First-principles data

crystal, case, functional, remark, orientationally averaged ε∞
tetragonal (P42/nmc) Hf0.5Zr0.5O2 with Sb on 18.8% of the cation sites and compensating vacancies on 4.69% of the O sites, "stress-free, one quasi-random Hf13Zr13Sb6O61 cell", GGA-PBEsol, "not checked against measurements; the tetragonal cell is distorted, and is tetragonal only on average; the cell is held, and may deform if free", 5.74
"Zr:HfO₂, tetragonal P42/nmc, 25% cation-site substitution, dopants ordered into adjacent cation planes in turn perpendicular to the polar-phase b axis", "Hf₂₄Zr₈O₆₄ supercell, zero stress", GGA-PBEsol, not checked against measurements, 5.28
scandium-doped tetragonal HfO₂ (space group P42/nmc) with Sc on 6.25% of its cation sites and compensating vacancies on 1.56% of its O sites, "film constrained in plane to the (001) net of the polar phase, biaxially strained by -3%, own lowest-energy orientation, alloy modeled by one Hf₃₀Sc₂O₆₃ SQS", r²SCAN, "not checked against measurements; the tetragonal cell is distorted, and is tetragonal only on average", 4.68
"vacancy-compensated P21/c HfO₂ with 6.25 cation% Y and 1.56% of the O sites empty (dopants filling adjacent cation layers in sequence, layer normal along c of the polar phase)", "Hf₃₀Y₂O₆₃ supercell, zero stress", r²SCAN, not checked against measurements, 4.48
t-phase ZrO₂ (space group P42/nmc) with 6.25 cation% Ge, "film constrained in plane to the (001) net of the polar phase, biaxially strained by 0%, own lowest-energy orientation, alloy modeled by one Zr₃₀Ge₂O₆₄ SQS", r²SCAN, "not checked against measurements; the tetragonal cell is distorted, and is tetragonal only on average", 4.95
monoclinic P21/c ZrO₂ with 6.25% cation-site Ga doping and 1.56% of O sites vacant for charge compensation, "σ = 0, single SQS configuration, Zr₃₀Ga₂O₆₃", r²SCAN, not checked against measurements, 4.77
polar Pca2₁ phase of Hf₀.₅Zr₀.₅O₂ with 6.25 cat.% Ho and compensating vacancies on 1.56% of O sites, "σ = 0, single SQS configuration, Hf₁₅Zr₁₅Ho₂O₆₃", LDA, not checked against measurements, 5.25
t-phase HfO₂ (space group P42/nmc) with 6.25 cation% Sn, "film constrained in plane to the (111) net of the polar phase, biaxially strained by +2%, own lowest-energy orientation, alloy modeled by one Hf₃₀Sn₂O₆₄ SQS", r²SCAN, "not checked against measurements; the tetragonal cell is distorted, and is tetragonal only on average", 4.65
"tetragonal Hf₀.₅Zr₀.₅O₂:Ca,W (P42/nmc, 6.25% Ca and 6.25% W relative to all cations)", "σ = 0, single SQS configuration, Hf₁₄Zr₁₄Ca₂W₂O₆₄", HSE, "not checked against measurements; the tetragonal cell is distorted, and is tetragonal only on average", 4.54
"Lu,Ta-codoped polar orthorhombic Hf₀.₅Zr₀.₅O₂ (Pca2₁) with 6.25% Lu and 6.25% Ta on the cation sites", "σ = 0, single SQS configuration, Hf₁₄Zr₁₄Lu₂Ta₂O₆₄", LDA, not checked against measurements, 5.35
"polar orthorhombic (Pca21) Hf0.5Zr0.5O2 with Al on 3.12% of the cation sites, Sc on 3.12% of the cation sites and compensating vacancies on 1.56% of the O sites", "stress-free, one quasi-random Hf15Zr15AlScO63 cell", r²SCAN, not checked against measurements, 4.78
tetragonal (P42/nmc) HfO2 with Zr on 50% of the cation sites, "stress-free, one quasi-random Hf16Zr16O64 cell", LDA, not checked against measurements, 5.41